Crystal  Space group  System  Theory  Remark  Result
TaMoS3Se  Pmc21  sheet, 2 layers  r2SCAN+D3(BJ)  -  mean distance to the nearest neighbour 2.442 Å; height between the outermost atoms 9.474 Å; mean spacing of the layers 6.228 Å
SnGe$_{5}$  C222$_{1}$  -  DFT (r2SCAN)  -  lattice constant a 5.840 Å; lattice constant b 17.44 Å; lattice constant c 5.830 Å
SrCaMg$_{4}$Ag$_{8}$  P4/mmm  -  r2SCAN+D4  doubtful: it includes the strain energy of another functional's geometry  formation energy -0.21 eV per atom
NdCoSi$_{3}$(100) slab  I4mm  8.1 Å thick film  DFT-PBEsol  -  magnetic moment 0.62 μB per atom